{"compound": "Ge vacancy with added H near the interface of pseudomorphic Si0.5Ge0.5 on Si(001)", "system": "at a depth of 3.5 Å in the Si0.5Ge0.5 from interface 1", "method": "r2SCAN", "remark": "one site in one model; this method missed its lab check", "Si-H bond length (charge state 0) [Å]": 1.488, "harmonic Si-H stretch wavenumber (charge state 0) [cm-1]": 2130, "anharmonic Si-H stretch wavenumber (charge state 0) [cm-1]": 2023, "harmonic Si-D stretch wavenumber (charge state 0) [cm-1]": 1533, "anharmonic Si-D stretch wavenumber (charge state 0) [cm-1]": 1478}